Task: estimate the PBEsol ΔSCF on r²SCAN+rVV10 geometries result for a Cl atom (bonded to Si, and to In of the surface) of intact adsorbed Si2Cl6 on InGaZnO4 (amorphous, 6.9 surface OH per nm²) (surface concentration Γ = 0.86 nm⁻²) (remark: its lab check passed, but had no case like this; one small patch, and a learned potential made the glass; the surface is metastable, as it has a lower form; at best metastable, as a reacted form is lower; a bond of the surface opens).
Answer: core-level Cl 2p3/2 binding energy (from the vacuum level of the adsorbate-free surface, calibrated to one measured line) 204.54 eV

Q: What does r²SCAN ΔSCF on r²SCAN+rVV10 geometries give for a Cl atom (in BCl2; bonded to B) of reacted BCl3 (split into BCl2 (on Ni and Si) and Cl (on Si)) on bare NiSi(010), in the setting Pnma, whose b is the shortest axis (coverage 0.89 per nm²) (remark: its lab check passed, but had no case like this; the thin slab distorts; the surface is metastable, as it has a lower form; other products may be lower)?
A: The core-level Cl 2p3/2 binding energy (from the Fermi level, calibrated to one measured line) is 198.46 eV.

Task: estimate the PBEsol ΔSCF on r²SCAN+rVV10 geometries result for a Cl atom (in Cl3Hf; bonded to Hf; Cl-Hf 2.33 Å) of reacted HfCl4 (split into Cl3Hf (on F and O) and Cl (on Al)) on F-terminated amorphous Al2O3 (7.2 F nm⁻²) (surface concentration Γ = 0.90 nm⁻²) (remark: its lab check passed, but had no case like this; one small patch, and a learned potential made the glass; the surface is metastable, as it has a lower form; other products may be lower).
Answer: core-level Cl 2p3/2 binding energy (from the vacuum level of the adsorbate-free surface, calibrated to one measured line) 205.31 eV

Task: estimate the r²SCAN ΔSCF on r²SCAN+rVV10 geometries result for a Cl atom (in Cl2HOSi; bonded to Si; one of 2 alike) of the adsorbed product of the step O-SiCl3* + H2O → O-SiCl2(OH)* + HCl (earlier: SiCl4 binds at O-H and loses Cl as HCl) on hydroxylated α-cristobalite SiO2(101) (single silanols, 4.9 OH/nm²) (surface concentration Γ = 0.61 nm⁻²) (remark: its lab check passed, but had no case like this; the product may have lower forms).
Answer: core-level Cl 2p3/2 binding energy (from the vacuum level of the adsorbate-free surface, calibrated to one measured line) 205.90 eV

Task: estimate the PBEsol ΔSCF on r²SCAN+rVV10 geometries result for a surface Cl atom (bonded to Si; level with the surface's top heavy atom; one of 9 alike) of β-Si3N4(0001) with 6.0 Cl and 6.0 NH per nm² (remark: its lab check passed, but had no case like this).
Answer: core-level Cl 2p3/2 binding energy (from the vacuum level, calibrated to one measured line) 205.07 eV

Task: estimate the RPBE ΔSCF on r²SCAN+rVV10 geometries result for a Cl atom (in Cl4Ta; bonded to Ta) of the adsorbed product of the step TaCl5 → TaCl4* + Cl* on clean Ru(0001) surface (surface concentration Γ = 0.99 nm⁻²) (remark: its lab check passed, but had no case like this; the product may have lower forms).
Answer: core-level Cl 2p3/2 binding energy (from the Fermi level, calibrated to one measured line) 198.52 eV

Task: estimate the RPBE ΔSCF on r²SCAN+rVV10 geometries result for a Cl atom (bonded to 3 Rh of the surface) of reacted SiMe2Cl2 (split into C2H6ClSi (on Rh) and Cl (on Rh)) on clean Rh(111) surface (surface concentration Γ = 1.01 nm⁻²) (remark: its lab check passed, but had no case like this; other products may be lower).
Answer: core-level Cl 2p3/2 binding energy (from the Fermi level, calibrated to one measured line) 198.72 eV

Task: estimate the PBEsol ΔSCF on r²SCAN+rVV10 geometries result for a Cl atom (bonded to Si of the surface) of the adsorbed product of the step SiMe3Cl → SiMe3* + Cl* on Si(100)-p(2×2) (clean, buckled dimers) (surface concentration Γ = 0.85 nm⁻²) (remark: its lab check passed, but had no case like this; the product may have lower forms).
Answer: core-level Cl 2p3/2 binding energy (from the vacuum level of the adsorbate-free surface, calibrated to one measured line) 204.00 eV